{"formula": "low-density amorphous InGaZnO4 (5.24 g/cm³)", "case": "O atom (bonded to 2 Ga and 1 Zn at 1.86 to 1.96 Å), melt-quench model no. 8, without defects", "xc": "HSE06 on r2SCAN geometries", "remark": "such values missed their lab check; a learned potential made the glass", "quadrupole coupling C_Q of ¹⁷O [MHz]": 5.13}
{"formula": "amorphous In-Ga-Zn oxide (In:Ga:Zn = 2:2:1)", "case": "O atom (bonded to 3 In and 1 Zn at 2.00 to 2.37 Å), defect-free, quenched sample 7", "xc": "r2SCAN", "remark": "such values missed their lab check; a learned potential made the glass", "quadrupole coupling C_Q of ¹⁷O [MHz]": -1.50, "field-gradient asymmetry η": 0.26}
{"formula": "amorphous In-Ga-Zn oxide (In:Ga:Zn = 4:1:1)", "case": "O atom (bonded to 2 In and 1 Ga; 3.87 Å from the defect) at interstitial H (charge -1; as a hydroxyl; nearest metals In at 2.3 Å, Zn at 2.4 Å, In at 2.5 Å, Zn at 2.5 Å and In at 2.7 Å)", "xc": "r2SCAN", "remark": "such values missed their lab check; a learned potential made the glass; it may ionize in a larger cell; metals trap two of the electrons, and in HSE06 such forms are almost never as stable as charge +1", "quadrupole coupling C_Q of ¹⁷O [MHz]": 6.04, "field-gradient asymmetry η": 0.37}
{"formula": "amorphous In-Ga oxide (In:Ga = 3:1)", "case": "O atom (bonded to 3 In and 1 Ga; 3.35 Å from the defect) at an O vacancy holding one H (charge -1; as H on metal; the missing O was bonded to 2 In and 1 Ga; nearest metals In at 2.0 Å, In at 2.0 Å, In at 3.4 Å, In at 3.4 Å and In at 3.5 Å)", "xc": "r2SCAN", "remark": "such values missed their lab check; a learned potential made the glass; metals trap two of the electrons, and in HSE06 such forms are almost never as stable as charge +1", "quadrupole coupling C_Q of ¹⁷O [MHz]": 1.82, "field-gradient asymmetry η": 0.73}
{"formula": "amorphous In-Ga-Zn oxide (In:Ga:Zn = 2:1:1)", "case": "O atom (bonded to 4 In; 3.65 Å from the defect) at interstitial H (charge +1; as a hydroxyl; nearest metals Zn at 2.5 Å, In at 2.7 Å, In at 2.8 Å, In at 3.2 Å and In at 3.2 Å)", "xc": "HSE06 on r2SCAN geometries", "remark": "such values missed their lab check; a learned potential made the glass", "quadrupole coupling C_Q of ¹⁷O [MHz]": 3.51}
{"formula": "a-InGaZnO (In:Ga:Zn = 2:3:1)", "case": "O atom (bonded to 1 In and 2 Ga; 3.67 Å from the defect) at interstitial H (charge -1; as a hydroxyl; nearest metals Ga at 2.3 Å, Ga at 2.4 Å, Ga at 2.5 Å, In at 2.5 Å and In at 2.8 Å)", "xc": "r2SCAN", "remark": "such values missed their lab check; a learned potential made the glass; it may ionize in a larger cell; metals trap two of the electrons, and in HSE06 such forms are almost never as stable as charge +1", "quadrupole coupling C_Q of ¹⁷O [MHz]": 5.46, "field-gradient asymmetry η": 0.62}
{"formula": "a-InZnO (In:Zn = 1:1)", "case": "O atom (bonded to 1 In and 3 Zn at 1.95 to 2.28 Å), melt-quench model no. 4, without defects", "xc": "r2SCAN with semicore states", "remark": "such values missed their lab check; a learned potential made the glass", "quadrupole coupling C_Q of ¹⁷O [MHz]": -2.24}
{"formula": "amorphous In-Ga-Zn oxide (In:Ga:Zn = 3:1:2)", "case": "O atom (bonded to 1 In, 1 Ga and 1 Zn at 1.83 to 2.10 Å), defect-free, quenched sample 1", "xc": "r2SCAN", "remark": "such values missed their lab check; a learned potential made the glass", "quadrupole coupling C_Q of ¹⁷O [MHz]": 5.57, "field-gradient asymmetry η": 0.44}
{"formula": "a-InGaZnO (In:Ga:Zn = 1:3:2)", "case": "O atom (bonded to 1 In and 3 Zn; to 1 In and 2 Ga without the defect; 3.92 Å from the defect) at interstitial H (charge -1; as a hydroxyl; nearest metals Zn at 2.3 Å, Ga at 2.4 Å, Ga at 2.4 Å, In at 2.8 Å and In at 3.2 Å)", "xc": "HSE06 on r2SCAN geometries", "remark": "such values missed their lab check; a learned potential made the glass; metals trap two of the electrons, and in HSE06 such forms are almost never as stable as charge +1; includes a lasting rearrangement of the glass", "quadrupole coupling C_Q of ¹⁷O [MHz]": -4.71}
{"formula": "a-InGaZnO (In:Ga:Zn = 1:1:4)", "case": "O atom (bonded to 1 In and 3 Zn; 3.26 Å from the defect) at an O vacancy (charge 0; the missing O was bonded to 1 In, 1 Ga and 1 Zn; nearest metals Ga at 1.4 Å, In at 1.8 Å, Zn at 2.5 Å, In at 3.5 Å and In at 3.5 Å)", "xc": "LAK on r2SCAN geometries", "remark": "such values missed their lab check; a learned potential made the glass; the sign means little, as η is near 1", "quadrupole coupling C_Q of ¹⁷O [MHz]": -1.45}
{"formula": "a-Ga2O3", "case": "O atom (bonded to 3 Ga; 3.75 Å from the defect) at interstitial H (charge +1; as a hydroxyl; nearest metals Ga at 2.4 Å, Ga at 2.5 Å, Ga at 2.6 Å, Ga at 2.6 Å and Ga at 2.7 Å)", "xc": "r2SCAN", "remark": "such values missed their lab check; a learned potential made the glass", "quadrupole coupling C_Q of ¹⁷O [MHz]": 4.19, "field-gradient asymmetry η": 0.38}
{"formula": "a-InGaZnO (In:Ga:Zn = 1:3:6)", "case": "O atom (bonded to 1 In, 1 Ga and 2 Zn at 1.87 to 2.22 Å), melt-quench model no. 4, without defects", "xc": "LAK on r2SCAN geometries", "remark": "such values missed their lab check; a learned potential made the glass", "quadrupole coupling C_Q of ¹⁷O [MHz]": 2.09}
{"formula": "a-GaZnO (Ga:Zn = 1:1)", "case": "O atom (bonded to 1 Ga and 3 Zn; 3.51 Å from the defect) at interstitial H (charge +1; as a hydroxyl; nearest metals Ga at 2.3 Å, Zn at 2.3 Å, Ga at 2.4 Å, Ga at 2.6 Å and Zn at 2.8 Å)", "xc": "LAK on r2SCAN geometries", "remark": "such values missed their lab check; a learned potential made the glass", "quadrupole coupling C_Q of ¹⁷O [MHz]": 2.82}
{"formula": "amorphous In-Ga-Zn oxide (In:Ga:Zn = 10:1:1)", "case": "O atom (bonded to 3 In; 2.83 Å from the defect) at an O vacancy (charge +2; the missing O was bonded to 3 In; nearest metals In at 2.3 Å, In at 2.3 Å, In at 2.5 Å, In at 3.1 Å and In at 3.2 Å)", "xc": "r2SCAN", "remark": "such values missed their lab check; a learned potential made the glass", "quadrupole coupling C_Q of ¹⁷O [MHz]": 4.98, "field-gradient asymmetry η": 0.80}
{"formula": "amorphous In-Ga oxide (In:Ga = 1:2)", "case": "O atom (bonded to 3 In and 1 Ga; to 2 In and 1 Ga without the defect; 3.57 Å from the defect) at an O vacancy (charge +2; the missing O was bonded to 1 In and 2 Ga; nearest metals Ga at 1.8 Å, Ga at 2.2 Å, In at 2.7 Å, Ga at 3.5 Å and Ga at 3.5 Å)", "xc": "HSE06 on r2SCAN geometries", "remark": "such values missed their lab check; a learned potential made the glass; includes a lasting rearrangement of the glass; the sign means little, as η is near 1", "quadrupole coupling C_Q of ¹⁷O [MHz]": -2.79}
{"formula": "a-GaZnO (Ga:Zn = 5:1)", "case": "O atom (bonded to 3 Ga; 2.60 Å from the defect) at an O vacancy holding one H (charge -1; as H on metal; the missing O was bonded to 3 Ga; nearest metals Ga at 1.5 Å, Ga at 1.7 Å, Ga at 2.1 Å, Ga at 3.2 Å and Ga at 3.4 Å)", "xc": "HSE06 on r2SCAN geometries", "remark": "such values missed their lab check; a learned potential made the glass; metals trap two of the electrons, and in HSE06 such forms are almost never as stable as charge +1", "quadrupole coupling C_Q of ¹⁷O [MHz]": 5.85}
{"formula": "a-InZnO (In:Zn = 1:2)", "case": "O atom (bonded to 3 In; to 3 In and 1 Zn without the defect; 3.87 Å from the defect) at an O vacancy (charge +2; the missing O was bonded to 4 In; nearest metals In at 2.1 Å, In at 2.2 Å, In at 2.4 Å, In at 2.8 Å and Zn at 3.0 Å)", "xc": "HSE06 on r2SCAN geometries", "remark": "such values missed their lab check; a learned potential made the glass; includes a lasting rearrangement of the glass", "quadrupole coupling C_Q of ¹⁷O [MHz]": 3.66}
{"formula": "a-InGaO (In:Ga = 1:1)", "case": "O atom (bonded to 2 In and 1 Ga at 1.83 to 2.17 Å), melt-quench model no. 3, without defects", "xc": "r2SCAN with semicore states", "remark": "such values missed their lab check; a learned potential made the glass", "quadrupole coupling C_Q of ¹⁷O [MHz]": 4.83}
{"formula": "a-GaZnO (Ga:Zn = 1:2)", "case": "O atom (bonded to 1 Ga and 3 Zn at 1.85 to 2.07 Å), melt-quench model no. 1, without defects", "xc": "r2SCAN", "remark": "such values missed their lab check; a learned potential made the glass", "quadrupole coupling C_Q of ¹⁷O [MHz]": -2.35, "field-gradient asymmetry η": 0.31}
{"formula": "amorphous In-Zn oxide (In:Zn = 1:3)", "case": "O atom (bonded to 4 Zn; 2.71 Å from the defect) at an O vacancy (charge 0; the missing O was bonded to 2 In and 1 Zn; nearest metals Zn at 1.6 Å, In at 1.9 Å, In at 2.3 Å, Zn at 2.7 Å and Zn at 3.1 Å)", "xc": "LAK on r2SCAN geometries", "remark": "such values missed their lab check; a learned potential made the glass; it may ionize in a larger cell", "quadrupole coupling C_Q of ¹⁷O [MHz]": 2.87}
{"formula": "a-InGaZnO (In:Ga:Zn = 1:2:1)", "case": "O atom (bonded to 1 In, 2 Ga and 1 Zn at 1.87 to 2.61 Å), melt-quench model no. 4, without defects", "xc": "LAK on r2SCAN geometries", "remark": "such values missed their lab check; a learned potential made the glass", "quadrupole coupling C_Q of ¹⁷O [MHz]": 3.52}
{"formula": "amorphous In-Ga-Zn oxide (In:Ga:Zn = 4:2:3)", "case": "O atom (bonded to 3 In and 1 Ga; 2.78 Å from the defect) at an O vacancy holding one H (charge -1; as H on metal; the missing O was bonded to 2 In and 1 Ga; nearest metals Ga at 1.7 Å, In at 2.1 Å, Zn at 2.7 Å, In at 3.4 Å and Zn at 3.5 Å)", "xc": "r2SCAN", "remark": "such values missed their lab check; a learned potential made the glass; it may ionize in a larger cell; metals trap two of the electrons, and in HSE06 such forms are almost never as stable as charge +1; includes a lasting rearrangement of the glass", "quadrupole coupling C_Q of ¹⁷O [MHz]": -2.17, "field-gradient asymmetry η": 0.64}
{"formula": "amorphous In-Ga-Zn oxide (In:Ga:Zn = 5:1:3)", "case": "O atom (bonded to 2 In, 1 Ga and 1 Zn; 3.43 Å from the defect) at interstitial H (charge +1; as a hydroxyl; nearest metals Zn at 2.3 Å, In at 2.6 Å, In at 2.7 Å, In at 2.7 Å and Zn at 3.0 Å)", "xc": "HSE06 on r2SCAN geometries", "remark": "such values missed their lab check; a learned potential made the glass", "quadrupole coupling C_Q of ¹⁷O [MHz]": -1.88}